Computed values

[r2SCAN+rVV10] CsRbOs2O8 (C2/m): electron effective mass along b = 3.8 m_0, m_e* along [10−1] = 6.7 m_0
[r2SCAN+rVV10] C8H8Ag2N4O5S (P-1): electron mass 3° off the [1−11] direction = 3.0 m_0, electron effective mass at 20° from the a axis = 22 m_0
[r2SCAN] Pb2MgWO6 (Pnma): electron effective mass along b = 1.4 m_0, c-axis electron effective mass = 2.1 m_0, electron effective mass m_e* along the a direction = 5.1 m_0
[r2SCAN+U] Ti11SrO20 (P-1): electron effective mass along b = 5.0 m_0, electron effective mass perpendicular to the ab plane = 34 m_0
[r2SCAN+rVV10] AgAsP2Se6 (R-3): m_e* in the ab plane = 0.78 m_0, c-axis electron effective mass = 4.7 m_0
[r2SCAN] CoAcIO6 (P312): m_e* in the ab plane = 1.9 m_0, c-axis electron effective mass = 1.5 m_0
[r2SCAN+rVV10] InBiSe (Pnma): electron effective mass along b = 0.11 m_0, c-axis electron effective mass = 0.11 m_0, electron effective mass m_e* along the a direction = 0.19 m_0
[r2SCAN+rVV10] ZnKPS4 (P21/m): electron effective mass along b = 0.72 m_0, m_e* along [101] = 0.97 m_0, electron effective mass at 23° from the a axis = 8.8 m_0
[r2SCAN] HfCrKS4 (Pm): electron effective mass along b = 0.39 m_0, electron effective mass at 3° from the a axis = 2.4 m_0, electron effective mass at 3° from the normal to the ab plane = 15 m_0
[r2SCAN] Sr5W3O14 (Cc): electron effective mass m_e* along the a direction = 1.2 m_0, electron effective mass along b = 1.3 m_0, c-axis electron effective mass = 19 m_0
[r2SCAN+rVV10] CH3NH3SnCl3 (Pm): electron effective mass along b = 0.71 m_0, electron effective mass at 11° from the a axis = 1.1 m_0, electron effective mass at 11° from the normal to the ab plane = 1.3 m_0
[r2SCAN+rVV10] AgRb2H3 (Fmmm): electron effective mass m_e* along the a direction = 0.25 m_0, electron effective mass along b = 0.68 m_0, c-axis electron effective mass = 0.73 m_0
[r2SCAN] ordered K1.5Na0.5ZnSn (Pm): electron effective mass along b = 0.33 m_0, effective electron mass at 9° to the c direction = 1.1 m_0, m_n* at 9° to the bc-plane normal = 1.3 m_0
[r2SCAN+rVV10] Rb4Y3PuTe8 (R-3m): m_e* in the ab plane = 14 m_0
[r2SCAN+rVV10] C14H11O4Rb (C2/c): electron effective mass along b = 2.4 m_0, effective electron mass at 2° to the c direction = 3.3 m_0, m_n* at 2° to the bc-plane normal = 33 m_0
[r2SCAN+rVV10] C8H5MnO3 (P21/c): electron effective mass along b = 4.0 m_0, c-axis electron effective mass = 19 m_0, effective mass of electrons normal to the (100) plane = 48 m_0
[r2SCAN+rVV10] MoO2Cl2 (Pmm2): electron effective mass m_e* along the a direction = 1.6 m_0, electron effective mass along b = 4.7 m_0
[r2SCAN+rVV10] PuBiK2S4 (P2/m): m_e* along [101] = 10 m_0, electron effective mass along b = 28 m_0
[r2SCAN] NbMgLa2O6 (P21/c): effective electron mass at 16° to the c direction = 17 m_0, electron effective mass perpendicular to that direction = 3.7 m_0
[r2SCAN+rVV10] C16H8I2N2O2 (P21/c): c-axis electron effective mass = 4.4 m_0, electron effective mass along b = 12 m_0
[r2SCAN] IrRh2Rb3Se6 (C2/m): electron effective mass m_e* along the a direction = 0.31 m_0, electron effective mass along b = 0.33 m_0, electron effective mass perpendicular to the ab plane = 0.60 m_0
[r2SCAN+rVV10] C15H17ClO (P21): electron mass 17° off the [10−1] direction = 2.9 m_0, electron effective mass along b = 13 m_0, electron mass 7° off the [101] direction = 14 m_0
[r2SCAN+rVV10] K3Rb2S3 (I4/m): c-axis electron effective mass = 0.25 m_0
[r2SCAN+U] Cr2Ca3O7 (Cmc21): electron effective mass m_e* along the a direction = 15 m_0, electron effective mass along b = 19 m_0, c-axis electron effective mass = 19 m_0